[HSE06 hybrid DFT] a stack of orthorhombic Hf0.5Zr0.5O2 between TiN(111) electrodes, interface 1 (remark: one small model of the interface; run without spin; this method failed its lab check): electron Schottky barrier height at the metal/oxide interface = 0.73 eV
[r2SCAN meta-GGA] a-Ta2O5 film with TiN(001) top and bottom electrodes and 5.2 × 10¹⁴ extra O atoms/cm², interface #2 (remark: one small model of the interface; the same calculation in HSE06 failed its lab check): electron Schottky barrier height at the metal/oxide interface = 1.66 eV
[HSE06 hybrid DFT] stack of monoclinic HfO2(001) between TiN(111) electrodes, interface #1 (remark: one small model of the interface; this method failed its lab check): electron Schottky barrier height at the metal/oxide interface = 0.73 eV
[r2SCAN meta-GGA] stack of monoclinic HfO2(001) between Ti3AlC(001) electrodes, interface #1 (remark: one small model of the interface; the same calculation in HSE06 failed its lab check): electron Schottky barrier height at the metal/oxide interface = 0.57 eV